compound & symmetry & system & theory & remark & result \\
\hline
ordered Na$_{0.25}$Li$_{0.75}$N$_{3}$ & C2/m, No. 12 & - & r2SCAN & - & atomic volume 11.3 A^3/atom \\
ScSi$_{2}$TaO$_{8}$ & I$\bar{4}$, No. 82 & neutral point defect V$_{O}$ (site 1 of 2), 48-atom cell, from the pure elements & r2SCAN & - & formation enthalpy 6.06 eV \\
Mg$_{2}$LaZn$_{3}$ & P6/mmm, No. 191 & - & r2SCAN & - & unit cell dimension a 5.626 angstrom; c 4.450 angstrom \\
Ag$_{3}$AuHg$_{2}$O$_{8}$ & P$\bar{1}$, No. 2 & - & r2SCAN & - & m$_{e}$* 2.86 m_e \\
W2MoReS8 & Imm2 & neutral S vacancy (site 1 of 4), 24-atom cell & HSE06 & - & electronic density of states near the Fermi level (within about 0.4 eV) 0.088 states/eV per atom \\
Ti$_{2}$NbMoSe$_{8}$ & P1, No. 1 & point defect Bi$_{Se}$ (site 1 of 4), 1 in 32 & LDA & - & electronic density of states near the Fermi level (within about 0.4 eV) 0.608 states/eV per atom \\
CsScCdCl$_{6}$ & P312, No. 149 & - & r2SCAN & - & calculated direct band gap 4.188 eV \\
ordered Mg$_{1.5}$Zn$_{0.5}$SnO$_{4}$ & Imm2, No. 44 & neutral point defect Mg$_{i}$, 28-atom cell, from the pure elements & LDA & doubtful: it includes the strain energy of another functional's geometry & formation enthalpy 1.64 eV \\
BaAu$_{4}$As$_{2}$ & C2/m, No. 12 & - & r²SCAN+SOC & - & atomic volume 24.6 A^3/atom \\
cubic SrTiO3 & Pm-3m & Pt substituting for Ti, 1 in 8 & PBEsol & - & substitution energy 8.13 eV \\
TaAu5 & Amm2 & Hf substituting for Ta, 1 in 6 & HISS & - & electronic density of states near the Fermi level (within about 0.4 eV) 0.376 states/eV per atom \\
FrRb2Ag3Sb2 & R-3m & neutral Sb-on-Ag antisite, 32-atom cell & HSE06 & doubtful: the moment doesn't fit the electron count, so bands are partly filled on this k-mesh & calculated widest gap in the density of states around E$_{F}$ 0.682 eV; calculated energy gap between occupied and unoccupied states 0.000 eV; net spin magnetic moment per cell 1 μB; largest local spin magnetic moment μ$_{spin}$ 0.345 μB \\
ordered In$_{0.75}$Al$_{0.25}$Sb & P3m1, No. 156 & (11$\bar{2}$0) surface plane, 11.3 Å film & MS-B86bl & - & ionization potential (IP) 4.70 eV \\
Au2Ag2SnBi & I4mm & - & r2SCAN & - & unit cell dimension a 4.182 angstrom; c 14.59 angstrom; density ρ 12.20 g/cc; mean nearest-neighbour distance 2.847 angstrom; shortest interatomic distance 2.829 angstrom \\
magnesium difluoride & - & (110) film, about 10 Å thick, with H for the outermost F & LDA & - & ionization potential (IP) 5.86 eV \\
Mo$_{4}$Co$_{3}$ & P6/mmm, No. 191 & vanadium at the molybdenum position (14-fold site), 25% V & HSE06 & doubtful & electronic density of states near the Fermi level (within about 0.4 eV) 0.593 states/eV per atom \\
Au$_{3}$Ag$_{2}$In$_{3}$ & C2/m, No. 12 & - & HISS & - & electronic density of states near the Fermi level (within about 0.4 eV) 0.252 states/eV per atom \\
Nb5Mo & Cmmm & - & PBEsol & - & unit cell dimension a 3.238 angstrom; b lattice parameter 13.62 angstrom; c 4.640 angstrom; density ρ 9.101 g/cc; mean nearest-neighbour distance 2.756 angstrom; shortest interatomic distance 2.733 angstrom \\
Sb2SSeTe & P1, no. 1 & neutral sulfur vacancy (site 1 of 3), 30-atom cell & rVV10 & doubtful: it relaxed to a cell whose proportions differ from the given one's by over 8% & electronic density of states near the Fermi level (within about 0.4 eV) 0.218 states/eV per atom \\
K$_{2}$SiP$_{2}$ & Ibam, No. 72 & point defect In$_{Si}$, 1 in 6 & revTPSS & doubtful: it includes the strain energy of another functional's geometry & substitution energy 1.44 eV \\
Lu$_{5}$Ge$_{3}$C & P6$_{3}$/mcm, No. 193 & neutral point defect Ge$_{C}$, 36-atom cell, from the pure elements & r²SCAN+SOC & doubtful: it includes the strain energy of another functional's geometry & formation enthalpy 0.31 eV \\
Ge2TeSe2S4 & C2/m & - & vdW-DF3-opt2 & - & electronic density of states near the Fermi level (within about 0.4 eV) 0.151 states/eV per atom \\
Ge6C & R3m & neutral C interstitial, 42-atom cell, C-rich & r²SCAN+rVV10 & doubtful: it includes the strain energy of another functional's geometry & formation enthalpy 0.96 eV \\
In6Ga2TeSe7 & - & neutral Ga-on-Se antisite (site 4 of 7) in a sheet, 32-atom cell & HSE06 & doubtful & calculated widest gap in the density of states around E$_{F}$ 0.866 eV \\